Calculated properties

According to MACE-MPA-0 (machine-learned potential), 51R-carborundum (R3m) (-0.75% [0001] uniaxial strain) has an energy relative to the unstrained cell of 0.997 meV/atom and a uniaxial stress, positive in tension of -4.064 GPa.

According to MACE-MPA-0 (machine-learned potential), TaW3Si8 (I4/mmm) (+3% [001] uniaxial strain) has an energy relative to the unstrained cell of 21.56 meV/atom and a uniaxial stress, positive in tension of 16.33 GPa.

According to MACE-MPA-0 (machine-learned potential), TiNbN2 (P4/mmm) (+0.8% [001] uniaxial strain) has an energy relative to the unstrained cell of 1.047 meV/atom and a uniaxial stress, positive in tension of 3.999 GPa.

At the PET-OMAD-S (machine-learned potential) level, monoclinic RbTaO3 (C2/m) (+2.4% uniaxial strain along [010]) shows an energy relative to the unstrained cell of 3.511 meV/atom and a uniaxial stress, positive in tension of 2.868 GPa.